According to LAK on r²SCAN geometries, a Ga atom (bonded to 4 O; 3.64 Å from the defect) at an O vacancy holding one H (charge +1; as H on metal; the missing O was bonded to 3 Ga; nearest metals Ga at 1.8 Å, Ga at 1.9 Å, Ga at 2.2 Å, Ga at 3.6 Å and Ga at 3.8 Å) in amorphous In-Ga oxide (In:Ga = 1:5) (remark: such values missed their lab check; a learned potential made the glass) has a ⁷¹Ga quadrupolar coupling constant C_Q of -20.2 MHz.
At the r²SCAN level, a Ga atom (bonded to 4 O; 3.58 Å from the defect) at an O vacancy holding one H (charge +1; as H on metal; the missing O was bonded to 1 Ga and 3 Zn; nearest metals Ga at 1.7 Å, Zn at 2.0 Å, Zn at 2.1 Å, Zn at 2.6 Å and Zn at 3.4 Å) in a-In–Ga–Zn–O with cation ratio In:Ga:Zn = 1:3:6 (remark: such values missed their lab check; a learned potential made the glass; the sign means little, as η is near 1) shows a ⁷¹Ga quadrupolar coupling constant C_Q of 19.5 MHz and an asymmetry parameter of the nuclear quadrupole interaction of 0.98.
According to HSE06 on r²SCAN geometries, a Ga atom (bonded to 4 O; 2.60 Å from the defect) at interstitial H (charge -1; as a hydroxyl; nearest metals Zn at 2.4 Å, Ga at 2.5 Å, Ga at 2.6 Å, Zn at 2.6 Å and Ga at 2.9 Å) in amorphous Ga-Zn oxide (Ga:Zn = 1:1) (remark: such values missed their lab check; a learned potential made the glass; metals trap two of the electrons) has a ⁷¹Ga quadrupolar coupling constant C_Q of 19.7 MHz.
According to HSE06 on r²SCAN geometries, a Ga atom (bonded to 4 O; to 5 O without the defect; 3.84 Å from the defect) at interstitial H (charge -1; as a hydroxyl; nearest metals Zn at 2.4 Å, Ga at 2.5 Å, In at 2.6 Å, Zn at 2.7 Å and Zn at 2.7 Å) in amorphous In-Ga-Zn oxide (In:Ga:Zn = 1:4:1) (remark: such values missed their lab check; a learned potential made the glass; it may ionize in a larger cell; metals trap two of the electrons, and in HSE06 such forms are almost never as stable as charge +1) has a ⁷¹Ga quadrupolar coupling constant C_Q of 22.5 MHz.
At the LAK on r²SCAN geometries level, a Ga atom (bonded to 4 O; 3.12 Å from the defect) at an O vacancy with one H 2.3 Å away (charge -1; as H on metal; the missing O was bonded to 2 Ga and 1 Zn; the metals nearest to the vacant site are Zn at 1.2 Å, Ga at 1.7 Å, Ga at 2.5 Å, Ga at 3.0 Å and Ga at 3.1 Å) in amorphous Ga-Zn oxide (Ga:Zn = 2:1) (remark: such values missed their lab check; a learned potential made the glass; metals trap two of the electrons) shows a ⁷¹Ga quadrupolar coupling constant C_Q of 16.4 MHz.
At the LAK on r²SCAN geometries level, a Ga atom (bonded to 4 O; 3.42 Å from the defect) at an O vacancy (charge 0; the missing O was bonded to 2 In and 2 Zn; nearest metals In at 1.9 Å, In at 1.9 Å, Zn at 2.2 Å, Zn at 2.3 Å and Ga at 3.4 Å) in amorphous InGaZnO4 (cooled at 3 K/ps) (remark: such values missed their lab check; a learned potential made the glass) shows a ⁷¹Ga quadrupolar coupling constant C_Q of -15.9 MHz.
At the r²SCAN level, a Ga atom (bonded to 5 O; 3.33 Å from the defect) (the higher in coupling of 2 such) at interstitial H (charge +1; as a hydroxyl; nearest metals Ga at 2.3 Å, Ga at 2.5 Å, Ga at 2.6 Å, In at 2.8 Å and In at 2.9 Å) in amorphous In-Ga oxide (In:Ga = 1:2) (remark: such values missed their lab check; a learned potential made the glass) shows a ⁷¹Ga quadrupolar coupling constant C_Q of -9.2 MHz and an asymmetry parameter of the nuclear quadrupole interaction of 0.36.
At the LAK on r²SCAN geometries level, a Ga atom (bonded to 6 O; 3.31 Å from the defect) at interstitial H (charge -1; as H on metal; nearest metals Ga at 1.5 Å, Ga at 2.4 Å, Ga at 2.8 Å, Ga at 3.1 Å and Ga at 3.3 Å) in amorphous In-Ga-Zn oxide (In:Ga:Zn = 2:3:1) (remark: such values missed their lab check; a learned potential made the glass; usually not the lowest form at this charge; includes a lasting rearrangement of the glass) shows a ⁷¹Ga quadrupolar coupling constant C_Q of -13.2 MHz.
At the LAK on r²SCAN geometries level, a Ga atom (bonded to 4 O; 2.59 Å from the defect) at an O vacancy (charge +2; the missing O was bonded to 3 Ga; nearest metals Ga at 1.8 Å, Ga at 2.4 Å, Ga at 2.6 Å, Ga at 2.9 Å and Ga at 3.3 Å) in amorphous gallium zinc oxide with an atomic Ga:Zn ratio of 5:1 (remark: such values missed their lab check; a learned potential made the glass; includes a lasting rearrangement of the glass) shows a ⁷¹Ga quadrupolar coupling constant C_Q of 34.0 MHz.
According to HSE06 on r²SCAN geometries, a Ga atom (neighbours O at 1.84, 1.85, 1.90 and 2.11 Å; H at 1.76 Å; nearest metal Ga at 2.88 Å; 1.76 Å from the defect) at interstitial H (charge -1; as H on metal; nearest metals Ga at 1.8 Å, In at 1.9 Å, In at 3.0 Å, In at 3.6 Å and In at 3.7 Å) in amorphous indium gallium oxide with an atomic In:Ga ratio of 1:1 (remark: such values missed their lab check; a learned potential made the glass; usually not the lowest form at this charge; includes a lasting rearrangement of the glass) has a ⁷¹Ga quadrupolar coupling constant C_Q of -18.1 MHz and an asymmetry parameter of the nuclear quadrupole interaction of 0.74.
At the LAK on r²SCAN geometries level, a Ga atom (bonded to 5 O at 1.85 to 2.10 Å) (the higher in coupling of 2 such) in amorphous Ga2O3 (defect-free, quenched sample 7) (remark: such values missed their lab check; a learned potential made the glass) shows a ⁷¹Ga quadrupolar coupling constant C_Q of -6.3 MHz.
At the LAK on r²SCAN geometries level, a Ga atom (neighbours O at 1.84, 1.86, 1.96 and 2.03 Å; H at 1.75 Å; nearest metal In at 2.97 Å; 1.75 Å from the defect) at an O vacancy holding one H (charge +1; as H on metal; the missing O was bonded to 2 In and 2 Ga; nearest metals Ga at 2.0 Å, In at 2.0 Å, In at 2.2 Å, Ga at 2.5 Å and Ga at 3.7 Å) in amorphous indium gallium oxide with an atomic In:Ga ratio of 2:1 (remark: such values missed their lab check; a learned potential made the glass) shows a ⁷¹Ga quadrupolar coupling constant C_Q of -10.1 MHz and an asymmetry parameter of the nuclear quadrupole interaction of 0.31.